formula & symmetry & system & theory & remark & energy of substitution [eV] \\
\hline
IrNi$_{2}$Zn$_{4}$ & I4/mmm & Ir-site Mn (MnIr), substitution level 1/4 & r2SCAN & - & 1.27 \\
PtPd$_{2}$Ni$_{9}$ & P4/mmm & Pt-site Ga (GaPt), substitution level 1/4 & PET-OMat-S (machine-learned potential) & - & -0.72 \\
Ti$_{6}$CN$_{5}$ & P$\bar{3}$m1 & N-site B (BN) (site 3 of 3), substitution level 1/20 & PET-MAD-S 1.6 (machine-learned potential) & - & 2.28 \\
Hf$_{2}$PdSb$_{3}$ & P$\bar{4}$m2 & Pd-site Pt (PtPd), substitution level 1/4 & HSE06 & doubtful: it includes the strain energy of another functional's geometry & -0.13 \\
RuIr2Si2 & P-3m1 & Au substituting for Ir, 1 in 12 & BEEF-vdW & doubtful: it includes the strain energy of another functional's geometry & 0.96 \\
Ti$_{4}$O$_{5}$ & I4/m & Ti-site Pb (PbTi), substitution level 1/16 & rMS-RPBEl & doubtful: it includes the strain energy of another functional's geometry & 5.87 \\
Ba$_{2}$LaNbO$_{6}$ & C2/m & O-site S (SO) (5-fold site), substitution level 1/24 & HSE06 & - & 2.81 \\
YCo$_{2}$Ga$_{2}$ & Cmme & Y-site Zr (ZrY), substitution level 1/6 & HSE06 & - & 0.58 \\
In2NP & Cm & O substituting for P (site 3 of 3), 1 in 9 & r2SCAN+D3(BJ)-ATM & - & -1.99 \\
Ca$_{6}$Ge$_{2}$O & P2$_{1}$/c & O-site F (FO), substitution level 1/4 & HSE06 & - & 1.06 \\
Rh$_{7}$In & Fm$\bar{3}$m & In-site Ag (AgIn), substitution level 1/4 & PBEsol & - & 1.70 \\
PtIn$_{2}$ & Fm$\bar{3}$m & In-site Ga (GaIn), substitution level 1/16 & r2SCAN & - & 0.19 \\
In$_{6}$NP$_{2}$As$_{3}$ & P1 & As-site Se (SeAs) (site 1 of 3), substitution level 1/12 & BEEF-vdW & doubtful: it includes the strain energy of another functional's geometry & -0.86 \\
SrLa$_{2}$S$_{2}$F$_{4}$ & I4/mmm & La-site Hf (HfLa), substitution level 1/10 & PBEsol & - & 3.06 \\
Mg2Cu3Ge & P63/mmc & Ni substituting for Cu, 1 in 18 & SevenNet-0 (machine-learned potential) & - & -0.48 \\
Ru$_{2}$Si & Pnma & Ru-site Co (CoRu) (site 2 of 2), substitution level 1/16 & HSE06 & doubtful: it includes the strain energy of another functional's geometry & 0.80 \\